Calculated properties

clean 2×1 reconstruction of Si(001), using a four-dimer slab cell, reaction PH3(g) → PH2* + H* (dissociative adsorption) at the two atoms of one dimer (bare Si and bare Si), lateral cell area of 1.18 nm²; r²SCAN+rVV10; ZPE shift of the forward reaction barrier, from the adsorbed state -0.10 eV; ZPE correction to the transition state energy, referenced to the separated reactants 0.00 eV; ZPE shift of the initial-state adsorption energy (before reaction) 0.10 eV; ZPE(product) − ZPE(separated reactants) 0.06 eV
ligand dissociation over Si-terminated NiSi2(111) (*Ni(CH3N(CH3)CHCH(CH3)O) → *Ni + *CH3N(CH3)CHCH(CH3)O); optB88-vdW//rev-vdW-DF2 (remark: the same calculation in rev-vdW-DF2 missed its lab check); activation energy from the adsorbed reactant 0.61 eV
amorphous HfO2 surface with an OH density of 6.7 nm⁻², reaction CF3COOH → O2CCF3* + H*, lateral cell area 1.19 nm², under 10 Pa of gas; transition-state theory on ωB97M-V//r²SCAN+rVV10 (remark: r2SCAN+rVV10 missed its lab check on sticking probabilities; no saddle was found; one patch of a glass that a learned potential made; other bonds change too; the product can fall back, so it assumes a further step that takes 1 s); common logarithm of the net per-site reaction rate in s⁻¹ at 150 °C, competition from other reactions ignored 4.4; common logarithm of the net per-site reaction rate in s⁻¹ at 250 °C, competition from other reactions ignored 2.3; common logarithm of the net per-site reaction rate in s⁻¹ at 350 °C, competition from other reactions ignored -0.3; common logarithm of the net per-site reaction rate in s⁻¹ at 450 °C, competition from other reactions ignored -2.1
Cu interstitial in amorphous SiOCN with an H content of 11%, q = +1, cell-to-cell mean; r2SCAN meta-GGA (remark: the glass is a bond-switching model); Bader charge on the copper (Cu) atom at the migration transition state 0.72 e; transition-state total magnetic moment for migration 0 μ_B; shortest interatomic distance to Cu at the migration transition state 1.94 angstrom; glass strain energy at the top of the migration barrier 0.66 eV
a-In–Ga–Zn–O with cation ratio In:Ga:Zn = 2:2:1, In atom (bonded to 6 O at 2.06 to 2.43 Å), pristine, quenched model 6; HSE06 on r²SCAN geometries (remark: such values missed their lab check, which had only other elements; a learned potential made the glass); indium-115 quadrupolar coupling C_Q -292 MHz
bare TiN(100) surface, full inhibitor layer of dichlorodimethylsilane (bound by SiMe2Cl2 → SiC2H6Cl* + Cl*), 1.78 nm² slab cell, inhibitor loading 1.7 molecules/nm²; r²SCAN+rVV10 (remark: its electronic state is in doubt); mean Si-N bond length to the surface 1.73 angstrom; mean Cl-Ti bond length to the surface 2.67 angstrom; average total Bader charge of the largest chemisorbed fragment of a molecule 0.77 e; change in the cell's dipole moment from the uninhibited surface (positive if its positive end points outward) -0.93 e Å
gaseous CHFBr, name: bromofluoromethyl radical; ωB97M-V//ωB97X-D3(BJ); carbon 2p content of the orbital containing the added electron in the relaxed negative ion 50 %; carbon 2s content of the orbital containing the added electron in the relaxed negative ion 19 %; bromine 4p content of the orbital containing the added electron in the relaxed negative ion 16 %; fluorine 2p content of the orbital containing the added electron in the relaxed negative ion 9 %; root-mean-square radius of the excess electron's orbital at the optimized anion geometry 1.6 angstrom
pristine (010) facet of Pnma NiSi (smallest lattice constant b), Cl atom (bonded to Si of the surface; one of 3 alike) of reacted InCl3 (split into In (on Ni) and 3 × Cl (on Si)), surface concentration Γ = 0.89 nm⁻²; r²SCAN+rVV10 (remark: the thin slab distorts; the surface is metastable, as it has a lower form; other products may be lower); bond length between adsorbate Cl and surface Si 2.13 angstrom; z coordinate relative to the highest non-hydrogen atom of the slab without adsorbate 2.1 angstrom
ZnInGaO4 in R3m, Be on Zn's site, ordered model, neutral, averaged over directions; r²SCAN + T-matrix and Boltzmann transport (remark: this method missed its lab check; the real, disordered material conducts heat much less well); lattice heat conductivity for 1 × 10¹⁷ defects per cubic centimetre at 300 K 24.8 W/m-K; κ_lat(300 K) at a defect concentration of 1×10¹⁸ cm⁻³ 24.7 W/m-K; κ_lat(300 K) at a defect concentration of 1×10¹⁹ cm⁻³ 24.4 W/m-K; lattice thermal conductivity κL (300 K, 1e20 defects/cm³) 22.3 W/m-K; lattice part of the thermal conductivity at 300 K with 1 × 10²¹ defects per cm³ 15.1 W/m-K
alpha-quartz SiO2 in P3221, interstitial Pt, charge +1, spin 1/2, about C2 symmetry, nucleus: Si with 4 O at 1.59 to 1.68 Å, 2.92 Å from the atom with the most spin, mean of 2 alike; r²SCAN on HSE06 geometries (remark: the isotropic part lacks core polarization); A_iso(²⁹Si) 1.42 MHz; ²⁹Si anisotropic HFCC A_aniso (A∥ = A_iso + 2A_aniso) -0.43 MHz
WF6 adsorbed on bare wurtzite ZnO(10-10), coverage 0.75 per nm², intact; r²SCAN+rVV10 (remark: not checked against measurements; a bond of the surface opens); electronic adsorption energy ΔE_ads, exothermic negative -2.15 eV
amorphous In-Ga-Zn oxide (In:Ga:Zn = 1:1:2), O atom (neighbours Zn at 1.90 Å (which has 3 O), Zn at 1.98 Å (4 O), Zn at 2.00 Å (4 O), In at 2.24 Å (6 O); 2.55 Å from the defect) at an O vacancy (charge +2; the missing O was bonded to 2 In and 2 Zn; nearest metals Zn at 2.1 Å, In at 2.1 Å, In at 2.5 Å, Zn at 2.7 Å and Zn at 3.3 Å), 1 eV broadening, energy scale calibrated to ZnO's measured peak; r²SCAN with a full core hole (remark: such values missed their lab check; a learned potential made the glass); O K-edge absorption onset at a cross section of 0.25 Mb 531.71 eV; intensity-weighted mean energy of the O K-edge absorption (528–548 eV) 538.72 eV; oxygen K-edge absorption peak energy (1st of 3 peaks) 535.1 eV; hν at the 2nd of 3 O K-edge absorption maxima 538.1 eV; O K-edge XANES peak position (peak 3 of 3) 545.5 eV
clean Co(0001) surface, surface Co atom (bonded to 9 Co, and to Ga of the adsorbate; level with the adsorbate-free surface's top heavy atom; one of 3 alike) beside reacted GaEt3 (split into C4H10Ga (on Co) and C2H5 (on Co)), surface concentration Γ = 1.19 nm⁻²; RPBE ΔSCF on r²SCAN+rVV10 geometries (remark: its lab check passed, but had no case like this; other products may be lower; about the mean of a spin-split line); XPS chemical shift of Co 2p3/2 from the substrate component -0.14 eV
adsorbed methanol (MeOH) on the bare (110) facet of In0.5Ga0.5As, 0.69 intact molecules per nm²; RPBE-D3//r²SCAN+rVV10 (remark: the same calculation in r2SCAN+rVV10 missed its lab check; the alloy is an ordered stand-in); electronic adsorption energy ΔE_ads, exothermic negative -0.75 eV
clean monoclinic ZrO2(-111) surface, surface Zr atom (bonded to 6 O, and to N of the adsorbate; 0.8 Å below the adsorbate-free surface's top heavy atom) beside intact adsorbed SiMe3(NHSiMe3), surface concentration Γ = 0.75 nm⁻²; r²SCAN ΔSCF on r²SCAN+rVV10 geometries (remark: its lab check passed, but had no case like this; at best metastable, as a reacted form is lower; less sure for a transition metal in a compound); XPS chemical shift of Zr 3d5/2 from the substrate component -0.08 eV; initial-state contribution to the substrate-referenced zirconium 3d5/2 binding-energy shift -0.09 eV; final-state (screening) contribution to the Zr 3d5/2 binding energy shift from the substrate line 0.01 eV
Cu substituting for one Ir atom 4.6 Å beneath the stepped Ir(211) surface; RPBE on rescaled rev-vdW-DF2 geometries (remark: the same calculation in rev-vdW-DF2 missed its lab check on pure metals); E_f(Cu_Ir) with respect to solid Cu and Ir 0.54 eV
[Cu(C6H5O7)(OH)(H2O)]²⁻ anion in water, square pyramidal, doublet, ligand bound by 1 alcohol OH and 2 carboxyl O, protonated at coordinated alcohol O; ligand, in any protonation state: citrate; B3LYP-D4/C-PCM with 12 explicit outer waters; mean length of the Cu–O bonds to the ligand's carboxyl donors 1.988 angstrom; mean bond length from Cu to the ligand's alcohol OH 2.303 Å; average Cu–OH bond length 1.929 angstrom; mean copper–oxygen distance for inner-sphere water ligands 2.025 angstrom; number of hydrogen bonds donated to outer-sphere water molecules 2; number of hydrogen bonds accepted from outer-sphere water molecules 10
rutile titanium dioxide, H at an interstitial site; HSE06 hybrid DFT (remark: not checked against measurements); ZPL energy for hole capture by the 0 charge state 3.19 eV; Franck-Condon shift dFC for capture of a hole by a center of charge 0 0.80 eV; mean phonon energy Eph for capture of a hole by the 0 charge state 81 meV; lower bound to the Huang-Rhys S factor for hole capture at a centre in charge state 0 9.9; classical NMP hole-capture barrier (initial charge state 0) 1.76 eV; peak emission energy Eem for hole capture at charge 0 (if radiative) 2.38 eV
aqueous cleavage of the In-O bond of In(OH)2(H2O)-OZn(OH)(H2O)2 (a cluster model of an oxide of In, Ga, Zn or Sn, such as IGZO or ITO) by oxalic acid, pathway other than the lowest located, new ligand first coordinates at the metal center, 3 additional waters treated explicitly, 1 molar etchant; PBE0-D3(BJ)/SMD//B3LYP-D4 (remark: this method missed its lab check; the metal has fewer neighbors than in many solids, so may react far more easily than its film; the metal may hold too few waters; ωB97M-V's barriers on metals are below measured ones; forms with a further bridge, which can be much lower, were left out); free energy of activation ΔG_act (25 °C, max. rise from reactants or any prior minimum) 40.2 kJ mol⁻¹
Si vacancy near the SiO2/4H-SiC interface, with SiO2 on both polar faces, z = 3.2 Å on the 4H-SiC side of interface 1 (Si-face (0001) 4H-SiC against SiO2), bonded to 4 C atoms; HSE06 hybrid DFT (remark: one site in one model; a metastable level; the defect moves or rebonds away from this site; this method missed its lab check; includes rebonding); vertical charge transition level (charge 0 to -1) above the valence-band maximum of 4H-SiC 3.06 eV; structural relaxation energy after vertical charging, q = 0 to q = -1 1.61 eV; vertical charge transition level (charge -1 to 0) above the valence-band maximum of 4H-SiC 0.98 eV; structural relaxation energy after vertical charging, q = -1 to q = 0 0.47 eV; ΔQ (0/-1) 9.9 amu^½ Å
CH3C(CH)O* + O* → CH3C(C)O* + OH* on Ru(10-15); RPBE//rev-vdW-DF2 (remark: not checked against measurements); reaction energy with each species adsorbed separately -0.40 eV
neutral Ne atom interacting with a neutral Si atom in vacuum, lowest state found, impact parameter b = 0, vs. Ecm; scalar-relativistic CCSD(T) (remark: not checked against measurements); classical turning point at 1000 eV 0.3417 angstrom; classical turning point at 3000 eV 0.2087 angstrom
amorphous In-Zn-O with In:Zn = 5:1, In atom (neighbours O at 2.02, 2.08, 2.13, 2.14 and 2.28 Å; nearest metal Zn at 3.03 Å; 2.6 Å from the defect) at an O vacancy (charge +2; the missing O was bonded to 4 In; nearest metals In at 2.3 Å, In at 2.5 Å, In at 2.6 Å, In at 2.7 Å and Zn at 3.2 Å); r2SCAN meta-GGA (remark: not checked against measurements; a learned potential made the glass; without the cell's charged background, about 0.2 eV higher per unit of positive charge; with the core hole its sign may differ); ΔEB(In 1s, initial state) with respect to the pristine-film In average -0.11 eV; initial-state In 1s core-level shift (CLS) from the same atom's binding energy in the pristine structure -0.33 eV
acid attack by aqueous H3O⁺ on the silicon nitride model cluster Si(NH2)2F-NHSiH3 with hydrolysis of its Si–N bond, no further explicit waters, etchant at 1 mol/L, associative path; B3LYP-D4/C-PCM (remark: this method missed its lab check; probably overstates the barrier, as another protonated group would leave first; a lower path may exist; with so few waters the separated reactants lie too high, so the etchant seems too reactive; ωB97M-V's Si-N barriers are far below those from measured etch rates); rise in G at 25 °C evaluated between the same two points as the ωB97M-V barrier 127.9 kJ mol⁻¹
gaseous SH(OMe)⁺, doublet, cation of: hydrido(methoxo)sulfur; ωB97X-D3(BJ); S Hirshfeld charge 0.53 e; charge from Hirshfeld population analysis on the lone H bound to the central S 0.16 e; sum of Hirshfeld atomic charges over the OCH3 ligand 0.32 e; integrated spin density on the S atom (Hirshfeld partitioning) 0.64; net Hirshfeld spin population at the lone H ligand of the central S 0.02; Hirshfeld spin pop. on OMe 0.34
a-SiO2 with OH:Si = 1:6 (Si36O75H6 cell), reaction Si-O + H2O → Si-OH + H-O of one molecule with one Si-O bond, mean from a sample of 3 typical bonds; rev-vdW-DF2 on r²SCAN+rVV10 geometries (remark: the same calculation in r2SCAN+rVV10 missed its lab check on reaction energies; the glass is a bond-switching model); energy change on reaction, starting from the free gas and the gas-free glass (negative when favoured) 0.17 eV
a-In–Ga–Zn–O with cation ratio In:Ga:Zn = 2:1:2, Ga atom (bonded to 4 O; 3.82 Å from the defect) at interstitial H (charge -1; as a hydroxyl; nearest metals Zn at 2.6 Å, In at 2.7 Å, In at 2.7 Å, Zn at 2.9 Å and In at 2.9 Å); HSE06 on r²SCAN geometries (remark: such values missed their lab check; a learned potential made the glass; it may ionize in a larger cell; metals trap two of the electrons, and in HSE06 such forms are almost never as stable as charge +1); gallium-71 quadrupolar coupling C_Q -17.3 MHz
[In(HPO4)(H2O)5]⁺(aq), octahedral, singlet, ligand bound by 1 phosphoryl O, protonated at phosphoryl O; ligand, in any protonation state: phosphate; ωB97M-V/SMD//B3LYP-D4 with no outer waters; energy of the highest occupied molecular orbital -10.073 eV; E_LUMO (possibly a diffuse state) 0.011 eV; solvation energy from a continuum solvent model -595.7 kJ mol⁻¹; dipole moment relative to the centre of mass 29.12 D
gaseous GeH2(SMe2); PBE0-D3(BJ); Ge-L bond length (L bound through H) 1.597 angstrom; Ge-L bond length (L bound through S) 2.431 angstrom; IAO partial charge of the central Ge atom -0.11 e; q(Ge) of the central atom from Bader analysis 0.69 e
amorphous In-Zn-O with In:Zn = 1:1, O atom (bonded to 4 In; 3.89 Å from the defect) at interstitial H (charge +1; as a hydroxyl; nearest metals Zn at 2.4 Å, Zn at 2.6 Å, In at 2.6 Å, In at 2.8 Å and In at 3.0 Å); r2SCAN meta-GGA (remark: not checked against measurements; a learned potential made the glass; without the cell's charged background, about 0.2 eV higher per unit of positive charge; with the core hole its sign may differ); ΔEB(O 1s, initial state) with respect to the pristine-film O average -0.03 eV; initial-state O 1s core-level shift (CLS) from the same atom's binding energy in the pristine structure 0.22 eV
interstitial O in amorphous In-Ga-Zn oxide (In:Ga:Zn = 10:1:1), at a site where it rests at charge 0 as a peroxide ion, with O bonded to In at 2.12 Å, Ga at 2.15 Å, and O bonded to In at 2.17 Å, In at 2.18 Å, Fermi level at the conduction band minimum, against ½O2; HSE06 (relaxed in HSE06) (remark: a learned potential made the glass; not checked against measurements, and a related check on crystals missed; one site in one model); E^f (q = 0) 0.78 eV; E^f (q = -2) -0.56 eV
zinc-blende gallium arsenide, complex of a C dopant on an As site and an As vacancy, net charge 0 e; r2SCAN meta-GGA; Bader charge of one Ga atom 3.9 Å from the defect center (lower value of the 2 types at that distance) 0.43 e; partial charge q from Bader analysis of one Ga atom 3.9 Å away from the defect center, the higher in signed value of 2 types there 0.80 e; Bader charge on a single As atom at 4.4 Å from the defect centre -0.68 e; Bader charge on a single As atom at 4.5 Å from the defect centre -0.66 e; Bader charge on a single As atom at 5.1 Å from the defect centre -0.64 e; avg. Bader charge (4 As sites, 5.2 Å from defect center) -0.68 e